Computed values

crystal; space group; system; functional; remark; highest Γ-point phonon frequency [cm-1]
Ag2PdAl; F-43m; -; PET-MAD-S 1.6 (machine-learned potential); without LO-TO splitting; 204
Au7Pd3Sn2Bi3; P3m1, #156; -; PET-OMAD-S (machine-learned potential); without LO-TO splitting; 177
TaMoS2Se2; P-6m2, #187; -; rev-vdW-DF2; without LO-TO splitting; 391
ScAgO2; P63/mmc, #194; -; GGA-PBE; without LO-TO splitting; 641
ScInN2; R-3m; -; r²SCAN; without LO-TO splitting; 600
Mg3SeTe2; I-4m2, #119; -; GGA-PBEsol; without LO-TO splitting; 294
NbReMo2Se8; Imm2, #44; -; GFN1-xTB (tight binding); "doubtful: it relaxed to a cell whose proportions differ from the given one's by over 8%; without LO-TO splitting"; 296
NaTl-type LiCd; -; -; PET-OMAD-S (machine-learned potential); without LO-TO splitting; 333
SbB3N4; Imm2, #44; -; GFN1-xTB (tight binding); without LO-TO splitting; 1601
Co3In2Bi2; C2/m, #12; -; SevenNet-0 (machine-learned potential); without LO-TO splitting; 191
ScNbO4; Cmmm, #65; -; GGA-PBE; without LO-TO splitting; 773
CdZnSeTe; P3m1, #156; -; PET-OMAD-S (machine-learned potential); without LO-TO splitting; 183
wurtzite MgTe; -; -0.75% biaxial strain parallel to (0001); MACE-MPA-0+D3(BJ) (machine-learned potential); without LO-TO splitting; 261
MnPt2Ni9; P4/mmm; -; PET-OMat-S (machine-learned potential); without LO-TO splitting; 272
CdZn3O4; P-4m2; -; PET-OMat-S (machine-learned potential); without LO-TO splitting; 501
Al3PAs2; Imm2; -; SevenNet-0 (machine-learned potential); without LO-TO splitting; 386